How well do first-principles methods describe NaAl(SO4)2 (C2/m)?

Density. In the lab it is 2.85 g/cm³ (monoclinic). Calculations give 2.97 g/cm³ with r²SCAN+rVV10, 2.88 g/cm³ with r2SCAN meta-GGA and 2.79 g/cm³ with HSE06 hybrid DFT.